| formula | system | method | remark | result |
|---|---|---|---|---|
| conversion of adsorbed Rh(acac)3 into adsorbed Rh(acac)2 plus adsorbed acac on Rh(111) covered beforehand with 0.6 acac per nm² | 1.57 nm² cell, acac: acetylacetonate | rev-vdW-DF2 | this method missed its lab check on clean surfaces' barriers; any barrier to entering the layer is left out; an earlier saddle may be higher | energy of the transition state relative to the gas-phase reactant -0.96 eV |
| the reaction H2O* → OH* + H* on Ir(111) precovered with 3.1 acac per nm² | 1.61 nm² cell, acac: acetylacetonate | RPBE//rev-vdW-DF2 | the layer has a lower arrangement that the search missed; the barrier may be too high, as the path starts above the reactants' lowest state; counts from the reactant's rearranged layer; the top may be too high, as its layer is in a higher form than the reactant's; the search may have missed a lower arrangement of the layer; any barrier to entering the layer is left out; the top lies below the separated reactants or products | energy of the transition state relative to the gas-phase reactant 0.64 eV |
| reaction MoCp(CO)2(NO)* → MoCp(CO)2* + NO* on Mo(321) precovered with 1.8 (Cp) per nm² | 1.67 nm² cell | r²SCAN+rVV10//rev-vdW-DF2 | the same calculation in rev-vdW-DF2 missed its lab check on clean surfaces' barriers; the saddle has no imaginary mode on a rigid slab | energy of the transition state relative to the gas-phase reactant -5.35 eV |
| reaction Co(Me-amd)2* → Co(Me-amd)* + Me-amd* on Si-terminated CoSi2(111) precovered with 8.1 H per nm² | 1.49 nm² cell, Me-amd: N,N'-dimethylacetamidinate | rev-vdW-DF2 | this method missed its lab check on clean surfaces' barriers; the layer has a lower arrangement that the search missed; the saddle has no imaginary mode on a rigid slab | energy of the transition state relative to the gas-phase reactant -3.79 eV |
| the reaction AlH3(N(CH3)3)* → AlH2(N(CH3)3)* + H* on Al-terminated γ-TiAl(110) precovered with 3.7 N(CH3)2 per nm² | 1.37 nm² cell | r²SCAN+rVV10//rev-vdW-DF2 | the same calculation in rev-vdW-DF2 missed its lab check on clean surfaces' barriers; the layer rearranges into a higher form than its reference, and a lower one may exist; the slab's lower magnetic state isn't used | energy of the transition state relative to the gas-phase reactant -1.55 eV; energy of the transition state less that on the clean surface, both relative to the gas 0.39 eV |
| the reaction Al(N(CH3)2)2(EtCp)* → Al(N(CH3)2)(EtCp)* + N(CH3)2* on Al-terminated NiAl(100) | - | rev-vdW-DF2 | this method missed its lab check | energy of the transition state relative to the gas-phase reactant -3.44 eV |
| CH3CH2I* → CH2CH2I* + H* on Cp-precovered Ru(0001) (1.9 Cp/nm²) | 1.59 nm² cell | RPBE//rev-vdW-DF2 | any barrier to entering the layer is left out; the saddle is mainly another motion than the bond's breaking; a reactant or product has no intact minimum; further bonds break past the saddle | energy of the transition state relative to the gas-phase reactant 0.13 eV |
| dissociation of adsorbed SiHCl3 into adsorbed SiCl3 and H on the Cl-covered, Si-terminated TaSi2(10-12) surface (7.9 Cl nm⁻²) | 1.53 nm² cell | optB88-vdW//rev-vdW-DF2 | the same calculation in rev-vdW-DF2 missed its lab check on clean surfaces' barriers; the surface itself rearranges; counts from the reactant's rearranged layer; the top may be too high, as its layer is in a higher form than the reactant's; may include a further rebuilding of the surface | energy of the transition state relative to the gas-phase reactant 1.09 eV |
| Nb(CH3)3Cl–Cl bond-breaking step Nb(CH3)3Cl2* → Nb(CH3)3Cl* + Cl* on Si-terminated NbSi2(10-12) with 3.3 N(CH3)2 nm⁻² preadsorbed | 1.53 nm² cell | rev-vdW-DF2 | this method missed its lab check on clean surfaces' barriers; the surface itself rearranges; the search may have missed a lower arrangement of the layer | energy of the transition state relative to the gas-phase reactant -0.52 eV; energy of the transition state less that on the clean surface, both relative to the gas 0.93 eV |
| reaction Co(iPr-amd)2* → Co(CH3CH(CH3)NC(CH3)NC(CH3)CH3)(iPr-amd)* + H* on Co/Si-terminated CoSi(100) precovered with 10.2 H per nm² | 1.56 nm² cell, iPr-amd: N,N'-diisopropylacetamidinate | r²SCAN+rVV10//rev-vdW-DF2 | the same calculation in rev-vdW-DF2 missed its lab check on clean surfaces' barriers; the barrier may be far too high, as the path may not begin at the reactant's lowest pose; the energy of spin polarization is rev-vdW-DF2's; the slab's lower magnetic state isn't used; may be bound too weakly, as this method favours another spin | energy of the transition state relative to the gas-phase reactant -0.84 eV; energy of the transition state less that on the clean surface, both relative to the gas 2.31 eV |
| chlorine transfer from adsorbed SiBr2Cl2 to the Si-terminated HfSi(210) surface (b < c < a setting) to form adsorbed SiBr2Cl | - | RPBE//rev-vdW-DF2 | the saddle is mainly another motion than the bond's breaking | energy of the transition state relative to the gas-phase reactant 0.52 eV |
| HF* → F* + H* on IrAl(110) (Al/Ir-terminated) with 11.7 F/nm² preadsorbed | 1.02 nm² cell | optB88-vdW//rev-vdW-DF2 | the same calculation in rev-vdW-DF2 missed its lab check on clean surfaces' barriers; the layer has a lower arrangement that the search missed; the surface itself rearranges; counts from the reactant's rearranged layer; the top may be too high, as its layer is in a higher form than the reactant's; may include a further rebuilding of the surface; any barrier to entering the layer is left out | energy of the transition state relative to the gas-phase reactant 0.09 eV |
| the reaction WOCl4* → WCl4* + O* on Si-terminated tetragonal WSi2(112) precovered with 14.5 Si per nm² | 1.24 nm² cell | rev-vdW-DF2 | this method missed its lab check on clean surfaces' barriers; the barrier may be too high, as the path starts above the reactants' lowest state; the saddle has no imaginary mode on a rigid slab; the search may have missed a lower arrangement of the layer; further bonds break past the saddle | energy of the transition state relative to the gas-phase reactant -1.37 eV |
| the reaction AlCl3* → AlCl2* + Cl* on Al-terminated Al3Ti(110) precovered with 17.1 Al per nm² | 1.4 nm² cell | r²SCAN+rVV10//rev-vdW-DF2 | the same calculation in rev-vdW-DF2 missed its lab check on clean surfaces' barriers | energy of the transition state relative to the gas-phase reactant -1.10 eV; energy of the transition state less that on the clean surface, both relative to the gas 0.75 eV |
| reaction Si2H6* → SiH3SiH2* + H* on Si-terminated PtSi(011) (axes b < a < c) precovered with 3.8 CH3 per nm² | 1.58 nm² cell | RPBE//rev-vdW-DF2 | any barrier to entering the layer is left out | energy of the transition state relative to the gas-phase reactant 0.62 eV |
| reaction Sc(MeCp)3* → Sc(MeCp)2* + (MeCp)* on Al/Sc-terminated Al3Sc(111) precovered with 15.3 Al per nm² | 2.03 nm² cell | optB88-vdW//rev-vdW-DF2 | the same calculation in rev-vdW-DF2 missed its lab check on clean surfaces' barriers; the barrier may be too high, as the path starts above the reactants' lowest state; only an estimate, as no saddle converged | energy of the transition state relative to the gas-phase reactant -0.41 eV |